Calculations on intermetallic Mg2PtAg (P4/mmm) with r²SCAN (remark: elastically unstable) yield an elastic constant (C11) of 89.3 GPa, an elastic constant (C12) of 95.7 GPa, an elastic constant (C13) of 87.0 GPa, an elastic constant (C33) of 91.8 GPa, an elastic constant (C44) of 65.1 GPa and an elastic constant (C66) of 53.1 GPa.

Calculations on HfTaMoO6 (P-31c) with r²SCAN+U yield an energy above hull of 101 meV/atom, a density of 8.43 g/cm³ and a formation energy with spin-orbit coupling of -3.012 eV/atom.

Calculations on gold silicide (Au5Si) (P1) with r²SCAN yield an elastic constant (C24) of -7.5 GPa, an elastic constant (C25) of 0.6 GPa, an elastic constant (C26) of 6.9 GPa, an elastic constant (C34) of -11.8 GPa, an elastic constant (C35) of 6.2 GPa and an elastic constant (C36) of 5.5 GPa.

Calculations on rankinite (Ca3Si2O7) with r²SCAN shifted to the HSE06 gap yield an onset of direct absorption at 1 per μm of 6.68 eV, a calculated onset above band gap of 0.51 eV, an onset of direct absorption at 10 per μm of 7.55 eV, a direct absorption at 589 nm of 0.00 per μm and an efficiency of an ideal solar cell 0.5 μm thick by direct absorption of 0.0 %.

With r²SCAN, we obtain for cesium sodium mercury fluoride (CsNa2HgF6) (C2/m) a calculated least direct gap of 0.56 eV and a calculated band gap with spin-orbit coupling of 0.59 eV.

With r²SCAN, we obtain for hafnium titanium germanide (HfTiGe4) (Amm2) a mean interband ε2 from 800 to 2500 nm of 37.

Calculations on intermetallic YNi2Sn (Fm-3m) with r²SCAN yield a colour CIELAB (L*) of 74, a colour CIELAB (a*) of 8, a colour CIELAB (b*) of 10 and a colour CIELAB (C*) of 12.

With r²SCAN, we obtain for intermetallic Ti8Co2Bi (C2/m) an electrons per atom (filled shells, Bi 6p) of 3.9 and a band centre from the Fermi level (filled shells, Bi 6p) of -3.73 eV.